[r2SCAN meta-GGA] barium beryllium tungsten nitride (BaBe2WN4) [P31c]: calculated bandgap = 2.49 eV
[r2SCAN meta-GGA] rubidium rhodium tin oxide (RbRhSnO4) [P2_1/m]: heat of formation = -1.56 eV atom⁻¹